Computed values

Crystal; System; Method; Remark; 2D density of N(film)···Co(electrode) close contacts [per nm²]; Length of the shortest contact between nitrogen in the film and cobalt in the electrode [Å]; Mean contact distance d(N_film–Co_electrode) [Å]; 2D density of Al(film)···Co(electrode) close contacts [per nm²]; Length of the shortest contact between aluminum in the film and cobalt in the electrode [Å]; Mean contact distance d(Al_film–Co_electrode) [Å]
(0001)-oriented wurtzite-type AlN between Co(0001) electrodes at zero bias; 8 cation planes thick, hcp Co strained to fit the film, abrupt single-domain model, at the interface that the polarization points away from; r²SCAN+rVV10; "not checked against measurements; an electrode reconstructed"; 20.6; 2.01; 2.19; 20.6; 2.67; 2.77